Calculated properties

rVV10 predicts that SSnTe in P6_3mc (+2% uniaxial strain along [1-100]) has a cell volume per atom of 27.8 A^3/atom.
r2SCAN meta-GGA gives Ta2V2WMn in P4mm a crystal density of 13.15 g/cm³, a mean NN distance of 2.626 Å, an a of 3.070 Å, a c of 9.415 Å and an average distance from the Mn site to its 14 nearest neighbors of 2.812 Å.